First-principles data

According to r2SCAN on r2SCAN+rVV10 geometries, one N2 molecule in WO3 in the amorphous state (at one cell's lowest site, centred 3.02 Å from the nearest atom of the undisturbed glass, closest contact N to W 2.62 Å) (remark: not checked against measurements; a learned potential made the glass; its cells are open ones, with large voids) has a solution energy (from the free gas, negative if bound) of -0.19 eV.
According to PBEsol on r2SCAN geometries, Rh on Os's site in OsAl (Pm-3m) (remark: not checked against measurements) has a solution energy (against bulk Rh and bulk Os) of -1.44 eV.
At the PBEsol on r2SCAN geometries level, Pd incorporated on the C sublattice (PdC) in CNTi2 (I41/amd) (an ordered alloy) (remark: not checked against measurements) shows a solution energy (against bulk Pd and diamond) of 4.61 eV.
At the optB86b-vdW on r2SCAN geometries level, interstitial Ag in TiSi (Pnma) (remark: not checked against measurements; it pushes an atom of Si off its site) shows a solution energy (against bulk Ag) of 5.01 eV.
At the PBEsol on rescaled r2SCAN geometries level, F bound to the Ta vacancy in Ta2C (tantalum hemicarbide) (P-3m1) (F next to 3 Ta, including the vacancy's formation, F taken from F2 gas, removed Ta referred to the pure element) (remark: not checked against measurements) shows a solution energy (without zero-point energy) of 1.98 eV and a solution energy (with zero-point energy from r2SCAN) of 2.01 eV.
According to r2SCAN+rVV10 on rescaled r2SCAN geometries, C at an interstitial site (C_i) in HfB2 (hafnium diboride) (P6/mmm) (most stable site, C next to 2 B, C taken from CH4 with release of H2) (remark: not checked against measurements) has a solution energy (without zero-point energy) of 6.57 eV and a solution energy (with zero-point energy from r2SCAN) of 6.06 eV.
At the HSE06 on r2SCAN geometries level, an added Ti atom in a-HfAl2O5 (charge +1, Fermi level at mid-gap, mean over cells' lowest sites) (remark: not checked against measurements; a learned potential made the glass; charge or spin leaves the guest in some cells; the glass settled further in some cells) shows a solution energy (against a free Ti atom) of -4.21 eV.
According to RPBE on r2SCAN geometries, Be incorporated on the Ta sublattice (BeTa) in TaB2 (tantalum diboride) (P6/mmm) (remark: not checked against measurements) has a solution energy (against bulk Be and bulk Ta) of 1.74 eV.
At the RPBE on r2SCAN geometries level, Cd incorporated on the P sublattice (CdP) in MoP (molybdenum phosphide) (P-6m2) (remark: not checked against measurements) shows a solution energy (against bulk Cd and bulk P) of 3.87 eV.
At the optB86b-vdW on r2SCAN geometries level, Be incorporated on the C sublattice (BeC) in TaC (tantalum monocarbide) (Fm-3m) (remark: not checked against measurements) shows a solution energy (against bulk Be and diamond) of 1.85 eV.
According to r²SCAN, K incorporated on the Al sublattice (KAl) in NbAl3 (niobium trialuminide) (I4/mmm) (the lowest of the inequivalent sites) (remark: not checked against measurements) has a solution energy (against bulk K and bulk Al) of 5.66 eV.
According to r2SCAN on r2SCAN+rVV10 geometries, one HF molecule in As2Se3 in the amorphous state (at one cell's lowest site, centred 2.83 Å from the nearest atom of the undisturbed glass, closest contact H to Se 2.12 Å) (remark: not checked against measurements; a learned potential made the glass) has a solution energy (from the free gas, negative if bound) of -0.38 eV.